Computed values

Task: estimate the r2SCAN result for Ba$_2$ZnRhO$_6$ (Fm$\bar{3}$m).
Answer: VB1–VB2 splitting in the spin channel of the VBM 0.09 eV

Q: What does r²SCAN+rVV10 give for Tl$_3$Tm$_3$NpS$_8$ (R$\bar{3}$m)?
A: The VB1–VB2 splitting in the spin channel of the VBM is 0.25 eV.

Q: What does r2SCAN give for Ca$_2$ZnRhO$_6$ (C2/m)?
A: The VB1–VB2 splitting in the spin channel of the VBM is 0.19 eV.

Q: What does r²SCAN+U give for CsKMoF$_6$ (P$\bar{3}$1c)?
A: The VB1–VB2 splitting in the spin channel of the VBM is 0.00 eV and the separation of the valence-band edges of the two spin channels is 2.98 eV.

Q: What does r²SCAN+rVV10 give for Rb$_2$HoPuTe$_4$ (P2/m)?
A: The VB1–VB2 splitting in the spin channel of the VBM is 0.08 eV.

Q: What does r2SCAN give for K$_3$Cu$_2$MgCl$_9$ (P$\bar{3}$m1)?
A: The VB1–VB2 splitting in the spin channel of the VBM is 0.10 eV.

Task: estimate the r2SCAN result for Rb2ScPuO6 (Fm-3m).
Answer: VB1–VB2 splitting in the spin channel of the VBM 0.00 eV

Q: What does r2SCAN give for CoPaUS$_4$ (P$\bar{1}$)?
A: The VB1–VB2 splitting in the spin channel of the VBM is 0.11 eV.

Task: estimate the r²SCAN+rVV10 result for Rb$_5$As$_2$Br$_2$ (Cmce).
Answer: VB1–VB2 splitting in the spin channel of the VBM 0.13 eV

Q: What does r2SCAN give for K2Np2O7 (Imma)?
A: The VB1–VB2 splitting in the spin channel of the VBM is 0.00 eV and the separation of the valence-band edges of the two spin channels is 0.14 eV.

Q: What does r²SCAN+rVV10 give for BaSr$_2$Eu$_2$Cl$_{10}$ (I4/mmm)?
A: The VB1–VB2 splitting in the spin channel of the VBM is 0.00 eV.

Task: estimate the r2SCAN result for KRu(PO$_4$)$_2$ (P$\bar{1}$).
Answer: VB1–VB2 splitting in the spin channel of the VBM 0.00 eV

Q: What does r²SCAN+U give for CuNiCr2O8 (C2/m)?
A: The VB1–VB2 splitting in the spin channel of the VBM is 0.47 eV.

Q: What does r²SCAN+U give for SrBiFeTiO6 (R3)?
A: The VB1–VB2 splitting in the spin channel of the VBM is 0.01 eV.

Task: estimate the r2SCAN result for Na$_3$Ca$_2$ReO$_6$ (C2/m).
Answer: VB1–VB2 splitting in the spin channel of the VBM 0.00 eV

Task: estimate the r²SCAN+U result for cesium uranium chloride (Cs3UCl7) (#8).
Answer: VB1–VB2 splitting in the spin channel of the VBM 0.04 eV and separation of the valence-band edges of the two spin channels 0.40 eV

Q: What does r2SCAN give for Cs3PuO4(OH)2·H2O (P21/c)?
A: The VB1–VB2 splitting in the spin channel of the VBM is 0.00 eV and the separation of the valence-band edges of the two spin channels is 0.03 eV.

Q: What does r2SCAN give for FrCuF5 (Immm)?
A: The VB1–VB2 splitting in the spin channel of the VBM is 0.27 eV.

Q: What does r²SCAN+U+rVV10 give for rubidium tungsten bromide (Rb2WBr6) (#12)?
A: The VB1–VB2 splitting in the spin channel of the VBM is 0.10 eV.

Q: What does r²SCAN+U give for GaCrTeO$_6$ (P4$_2$nm)?
A: The VB1–VB2 splitting in the spin channel of the VBM is 0.00 eV.

Q: What does r²SCAN+U give for Ta$_3$V(PO$_4$)$_6$ (P1)?
A: The VB1–VB2 splitting in the spin channel of the VBM is 0.00 eV and the separation of the valence-band edges of the two spin channels is 1.97 eV.

Q: What does r²SCAN+U+rVV10 give for Rb$_2$WOCl$_5$ (I4mm)?
A: The VB1–VB2 splitting in the spin channel of the VBM is 0.50 eV.

Task: estimate the r²SCAN+U+rVV10 result for VI$_2$·2H$_2$O (P$\bar{1}$).
Answer: VB1–VB2 splitting in the spin channel of the VBM 0.21 eV

Q: What does r²SCAN+rVV10 give for CsKEu$_2$Sb$_2$ (P4mm)?
A: The VB1–VB2 splitting in the spin channel of the VBM is 0.00 eV and the separation of the valence-band edges of the two spin channels is 1.06 eV.

Q: What does r2SCAN give for Na4ScPu3S8 (R-3m)?
A: The VB1–VB2 splitting in the spin channel of the VBM is 0.00 eV and the separation of the valence-band edges of the two spin channels is 1.81 eV.

Q: What does r²SCAN+rVV10 give for Mn2SnSe4 (Pnma)?
A: The VB1–VB2 splitting in the spin channel of the VBM is 0.18 eV.

Q: What does r²SCAN+rVV10 give for RbMgPuCl$_6$ (P$\bar{3}$1c)?
A: The VB1–VB2 splitting in the spin channel of the VBM is 0.00 eV and the separation of the valence-band edges of the two spin channels is 2.59 eV.

Q: What does r²SCAN+U+rVV10 give for RbMgNiCl$_6$ (C2)?
A: The VB1–VB2 splitting in the spin channel of the VBM is 0.15 eV.

Task: estimate the r2SCAN result for MnPaSeS$_2$ (P2$_1$/m).
Answer: VB1–VB2 splitting in the spin channel of the VBM 0.26 eV

Q: What does r²SCAN+rVV10 give for Rb4Ac3PuS8 (R-3m)?
A: The VB1–VB2 splitting in the spin channel of the VBM is 0.12 eV and the separation of the valence-band edges of the two spin channels is 1.49 eV.

Task: estimate the r2SCAN result for GdIrH$_6$ (R$\bar{3}$m).
Answer: VB1–VB2 splitting in the spin channel of the VBM 0.01 eV

Q: What does r²SCAN+rVV10 give for CsPuP2S7 (P21/c)?
A: The VB1–VB2 splitting in the spin channel of the VBM is 0.00 eV and the separation of the valence-band edges of the two spin channels is 1.07 eV.